Al3Hf in I4/mmm, Hf vacancy, D022 structure by DFT-r2SCAN (remark: this method missed its lab check on diffusion in compounds) => migration barrier perpendicular to the c axis 2.95 eV, E_a for diffusion in the a–b plane, formation energy included, stoichiometric material at 300 °C 5.14 eV
monoclinic HfO₂, Rhᵢ, M_tot = 1 μ_B at q = 0, M_tot = 0 μ_B at q = -1 by DFT-HSE06 (remark: one charge is never the lowest (negative U)) => mass-weighted displacement ΔQ between charge states 0 and -1 8.68 amu^½ Å, peak atomic displacement for the 0/-1 charge-state pair 0.74 Å
vacant O site in a stack of (010)-oriented monoclinic ZrO₂ between TiN(001) contacts with 5.5×10¹⁴ more O atoms per cm², within the monoclinic ZrO₂ layer, d = 4.2 Å from the electrode's outermost plane, interface 2, 3 Zr neighbours, 9.2×10¹³ cm^-2 by DFT-HSE06 (remark: one site in one model; only its sign was checked against measurements) => ΔΦ_B,n (> 0 when the effective work function increases) -0.34 eV
bare MgO(100), ligand transfer O* + SOCl2 → O-SOCl* + Cl*, which hands Cl to a top Mg atom (originally bonded to 5 O), 1.41 nm² cell by r2SCAN+rVV10 (remark: the ligand ends on another atom) => Cl-Mg distance in the product between the atoms that were meant to bond 3.85 Å, bond distance of the new S–O bond in the final state 1.56 Å
cyclo[CCHCHCHCH] adsorbed on Al-terminated RuAl(100) by rev-vdW-DF2 (remark: this method missed its lab check) => E_form using CH₄ gas and H₂ gas as references 5.32 eV
Li (single atom) / free-standing pristine 1L 1T-PtS₂ by HSE06+rVV10 on r2SCAN+rVV10 geometries (remark: not checked against measurements) => permeation barrier across the sheet, referenced to the landing site 2.58 eV
Σ31 (651)[-111] symmetric tilt grain boundary in fcc Cu by DFT-PBEsol (remark: the same calculation in r2SCAN missed its lab check) => grain-boundary energy, γ_GB 0.825 J/m^2
gaseous TiCl(NH2), name: amidochlorotitanium by ωB97M-V without VV10//ωB97X-D3(BJ) (remark: not checked against measurements) => mean electronic polarisability at zero frequency 11.0 Å3
HfCp2Me2 adsorbed on Si(100)-(2×1), with one Cl on each dimer atom, coverage 0.85 per nm², reacted: split into HfC11H13Cl (with Cl from the surface, unbound) and CH3 (on Si), 1 Hf-C bond opened by RPBE-D3//r2SCAN+rVV10 (remark: not checked against measurements; other products may be lower) => ΔE_ads, reactive, from the gas phase (exothermic < 0) -1.79 eV
beta-Si₃N₄, nearest-neighbor C_N–Hᵢ pair, most stable geometry for each charge state by DFT-HSE06 (remark: the pair may not be bound; a charge isn't stable at this strain; not checked against measurements) => change in defect formation energy at -2% biaxial strain in the (001) plane for charge state +2, with the Fermi level at the VBM 596 meV
(Mg, Si)-codoped w-AlN with Mg on 8.33% and Si on 8.33% of cation sites, 0 GPa, one Al₄₀Mg₄Si₄N₄₈ quasirandom supercell, spatially uniform +P to −P switching through P6_3/mmc by r2SCAN+rVV10 => volume per cation at the transition state 19.68 Å3, c/a ratio at the saddle point 1.304, calculated VBM–CBM gap (at the transition state) 3.59 eV
gas-phase reaction SiCl3(CH2CH2CH3) + Si(OH)2(OSiH3)2 → Si(OH)(OSiH3)2(OSiCl2(CH2CH2CH3)) + HCl, second reactant: a molecular model of a geminal silanol; surface modeled: silica by PW6B95-D3(BJ)//ωB97X-D3(BJ) (remark: not checked against measurements; part of the path wasn't followed, so the barrier may be higher) => enthalpy barrier at 298 K with respect to the free reactants on the singlet potential energy surface 42.8 kJ mol⁻¹